Simulation summary

Within EAM (force field), hcp Ru [P63/mmc] (-1.5% uniaxial strain along [11-20]) (remark: without LO-TO splitting) is found to have a highest phonon wavenumber at q = 0 (without LO–TO splitting) of 320 1/cm.
Within DFT (PBEsol), CuTiZr2 [P4/mmm] (+2% biaxial strain in the (100) plane) is found to have a lowest q = 0 optical phonon frequency ν_opt (minus sign if imaginary) of 109.3 1/cm.